{"formula": "Pca2_1 HfO2 (011) slab in vacuum (10 cation layers)", "case": "polar axis ∥ c, adsorbate-free", "xc": "r²SCAN+rVV10", "remark": "not checked against measurements; includes the effect of the field from its faces' net charge; it may have no barrier to the lower form; only metastable", "excess stress per face along the cell's 5.22 Å edge (positive if tensile) [N/m]": -2.19, "excess stress per face perpendicular to the cell's 5.22 Å edge (positive if tensile) [N/m]": 2.19, "magnitude of the shear excess stress per face along the cell's 5.22 Å edge [N/m]": 0.52}